Calculated properties

| Formula | Symmetry | System | Functional | ΔE vs. the undeformed cell [meV atom⁻¹] | ⟨σ_∥⟩ (tension positive) [GPa] |
|---|---|---|---|---|---|
| CuCoSnSe4 | Imma, #74 | +3% (001) biaxial strain | PET-OMAD-S (machine-learned potential) | 11.45 | 2.882 |
| SbSeI | Pnma, #62 | +2.25% (001) biaxial strain | DFT (LDA) | 3.976 | 0.959 |
| anatase TiO2 | I41/amd, #141 | ε_biax = +2% in the (001) plane, all other strains zero | PBEsol+U | 12.74 | 8.490 |
| SnGe2SSe5 | Cm, #8 | +2.4% (001) biaxial strain | rev-vdW-DF2 | 10.04 | 2.709 |